crystal  space group  case  theory  remark  mean electron effective mass [electron masses]
tetragonal MgAg2GeO4  I-4, No. 82  -  TM  doubtful: the gap is so narrow that the bands may be inverted  0.24
YAgS2  C2/m  -  r2SCAN+D3(BJ)-ATM+SOC  -  0.82
rhombohedral BaSrSn2F12  R-3m, No. 166  -  DFT-PBEsol  -  0.58
monoclinic CdBe2S3  Cc, No. 9  -  DFT-HSE06  -  0.41
monoclinic Ga2Al3N5  C2/m, No. 12  -  DFT-r2SCAN  doubtful  0.37
orthorhombic Pb5STe2Se2  Imm2, No. 44  -  GLLB-SC  doubtful  0.18
Mg2VBr6  C2/m  sheet, 1 layer  DFT (LDA)  doubtful: differences from other cells or methods may come from unequal k-meshes, smearings or other settings  1.71
hexagonal Na3Sr3AsPSb  P-6, No. 174  -  DFT-PBEsol  -  0.15
monoclinic HfZrS3Se  C2/m, No. 12  isolated sheet, 3L  DFT (LDA)  -  0.36
monoclinic Zr3TiNi4In2Sb2  C2, No. 5  -  HSEsol  doubtful  0.39
monoclinic Mg2Cd4S4TeSe  Cm, No. 8  -  r2SCAN-L  -  0.18
monoclinic ScInAl2N4  C2/m, No. 12  -  DFT-PBEsol  -  0.57
rhombohedral Cu2TeBr6  R-3, No. 148  -  DFT (LDA)  -  0.55
monoclinic GeGaF5  C2/c, No. 15  -  DFT-r2SCAN  -  1.41
Ba2PdSe  R-3m  -  DFT-PBEsol  doubtful  0.26
monoclinic Cs2Sr4BiSbO10  C2/m, No. 12  -  DFT-r2SCAN  -  0.65